Simulation summary

compound & space group & functional & remark & formation energy [eV per atom] & observed \\
\hline
CuNi$_{3}$Sn$_{2}$ & Immm & MACE-MPA-0 (machine-learned potential) & - & -0.14 & - \\
KLaZrTiO$_{6}$ & I-4 & MACE-MPA-0 (machine-learned potential) & - & -3.21 & - \\
In$_{3}$PAsSb & P3m1 & PBE+D3(BJ) & doubtful: it includes the strain energy of another functional's geometry & -0.10 & - \\
orthorhombic NiGe & Pnma & DFT (PBE) & - & -0.31 & - \\
ordered NiGe$_{0.5}$Si$_{0.5}$ & P2$_{1}$ & RPBE & doubtful: it includes the strain energy of another functional's geometry & -0.14 & - \\
In$_{3}$PSb$_{2}$ & Imm2 & DFT (PBEsol) & - & -0.11 & - \\
Pb$_{4}$Sn$_{2}$Se$_{4}$TeS & Amm2 & LAK & doubtful: it includes the strain energy of another functional's geometry & -0.48 & - \\
Janus SnSSe & P3m1 & DFT (PBEsol) & doubtful: it includes the strain energy of another functional's geometry & -0.39 & - \\
Ti$_{4}$CdAlC$_{2}$ & P-6m2 & DFT (PBEsol) & - & -0.69 & - \\
Pd$_{6}$SiGe$_{2}$ & P-6 & PET-OMAD-S (machine-learned potential) & - & -0.64 & - \\
Ti$_{2}$NiSn & Ama2 & MACE-MPA-0 (machine-learned potential) & - & -0.29 & - \\
TiSn$_{2}$SiO$_{8}$ & P3m1 & SevenNet-l3i5 (machine-learned potential) & - & -2.05 & - \\
Cd$_{6}$Se$_{5}$S & P31m & PET-OMAD-S (machine-learned potential) & - & -0.58 & - \\
SnSi4C2Ge3 & Cm & PET-OMAD-S (machine-learned potential) & - & 0.21 & - \\
MoAl12 & Im-3 & SevenNet-0 (machine-learned potential) & - & -0.14 & - \\
CdSnS2 & P4/mmm & PET-OMat-S (machine-learned potential) & - & -0.44 & - \\
ThSe$_{3}$ & P2$_{1}$/m & rVV10 & - & -1.34 & - \\
Sn2S3Se & Cm & rev-vdW-DF2 & - & -0.46 & - \\
Fe$_{2}$AlO$_{4}$ spinel & Fd-3m & DFT (PBEsol) & - & -1.83 & - \\
Ga$_{3}$As$_{2}$Bi & Cm & PBE+D3(BJ) & doubtful: it includes the strain energy of another functional's geometry & -0.13 & - \\
Rb$_{4}$Cl$_{3}$F & Pm-3m & DFT (PBEsol) & - & -2.10 & - \\
Fe2SeTe & P-6m2 & DFT (LDA) & doubtful: it includes the strain energy of another functional's geometry & 0.05 & - \\
Hf$_{2}$TiC$_{3}$ & Immm & WC & doubtful: it includes the strain energy of another functional's geometry & -1.01 & - \\
In$_{2}$S$_{3}$ & P6$_{1}$ & DFT (r2SCAN) & doubtful: it includes the strain energy of another functional's geometry & -0.74 & In2S3 (I41/amd): formation enthalpy = -355.8 kJ/mol (298 K) \\